V₄Ni₂P₃, (010) surface slab, about 10 Å thick ({10-10} on the underlying hexagonal axes), with Nb for the outermost V by GGA-PBEsol => electron work function 3.9 eV